Calculated properties

Compound & Symmetry & Functional & Bulk modulus [GPa] \\
\hline
PtPdS$_2$ & I4$_1$22 & DFT (r2SCAN) & 127 \\
Nb$_2$V$_2$CN$_3$ & Pmm2 & PET-OMat-S (machine-learned potential) & 318 \\
Li$_3$HF$_2$ & C2/c & DFT-LDA & 68 \\
Sc$_2$N & P$\bar{3}$m1 & SevenNet-l3i5 (machine-learned potential) & 110 \\
Ir$_4$SrBaGe$_4$ & Cmmm & DFT (r2SCAN) & 82 \\
CdTlFBr$_2$ & P2$_1$/m & rVV10 & 20 \\
Al$_3$In$_3$As$_2$N$_3$Sb & Cm & PET-OMAD-S (machine-learned potential) & 87 \\
Cu$_4$CdZnO$_6$ & Pmm2 & SevenNet-l3i5 (machine-learned potential) & 69 \\
Au$_2$ScYGe$_2$ & P3m1 & PET-OMat-S (machine-learned potential) & 95 \\
Ag$_2$SrSiS$_3$Se & P1 & DFT (PBEsol) & 51 \\
MgPb$_3$Se$_2$Te$_2$ & R3m & PET-MAD-S 1.6 (machine-learned potential) & 43 \\
TiMo$_2$HfN$_2$ & Pm & DFT (PBEsol) & 262 \\
IrSrF$_6$ & R$\bar{3}$ & SevenNet-l3i5 (machine-learned potential) & 11 \\
Ni$_2$RhMgC & P4/mmm & PET-OMat-S (machine-learned potential) & 181 \\
La$_2$Zn$_2$GeSn & P$\bar{6}$m2 & hybrid DFT (HSE06) & 69 \\
HgMg$_6$O$_7$ & I4/mmm & DFT (PBEsol) & 143 \\